* Sr3Ga4Ge2 (space group C2/m): r²SCAN intraband plasma frequency 2.88 eV, RMS Fermi velocity 5.32 ×10⁵ m/s, product of resistivity and mean free path 32.9 ×10⁻¹⁶ Ω m², ħω_p,min 2.62 eV, maximum plasma energy ħω_p 3.31 eV, ρλ along the most favorable axis 24.9 ×10⁻¹⁶ Ω m²
* Sc2ZnIn (space group P4/mmm): r²SCAN intraband plasma frequency 3.54 eV, RMS Fermi velocity 3.47 ×10⁵ m/s, product of resistivity and mean free path 15.7 ×10⁻¹⁶ Ω m², ħω_p,min 3.47 eV, maximum plasma energy ħω_p 3.68 eV, ρλ along the most favorable axis 14.8 ×10⁻¹⁶ Ω m²